Calculated properties

| formula | case | method | remark | result |
|---|---|---|---|---|
| adatom of O on free-standing monolayer WSe2 (2H) under 2% biaxial compression | - | r2SCAN+rVV10 | the same atoms are lower as another defect; such values missed their lab check | transition level above valence band (0/-1) 2.05 eV; transition level below conduction band (0/-1) -0.28 eV; transition level relative to the vacuum level (0/-1) -3.22 eV |
| α-quartz SiO2(0001) with a geminal silanol density of 9.7 × 10^14 OH/cm² | etch step (*O)2SiF2 + HCl(g) → (*O)SiClF2 + *OH (HCl breaking the Si-O back bond), 1.44 nm² cell | ωB97M-V//r2SCAN+rVV10 | r2SCAN+rVV10 missed its lab check on barriers; a higher saddle may lie on the way; the saddle covers only a later part of the step; the saddle covers only part of the step | reverse barrier 0.49 eV |
| a single Co adatom on one layer of pseudomorphic Mo on Ta(110) | - | RPBE | the same calculation in r2SCAN+rVV10 missed its lab check on metal adatoms; the added element's arrangement is assumed | adsorption energy from the free atom (negative if bound) -3.728 eV |
| reaction Mo(CH3C(CH2)(CH3)N)((CH3)3CN)(N(CH3)2)2* → Mo((CH3)3CN)(N(CH3)2)2* + CH3C(CH2)(CH3)N* on Si-terminated tetragonal MoSi2(112) | - | harmonic transition-state theory on RPBE//rev-vdW-DF2 | the surface itself rearranges; the barrier may be far too high, as the path may not begin at the reactant's lowest pose | log10 of the backward rate constant in s⁻¹ (300 °C, per site at unit coverages) -19.3 |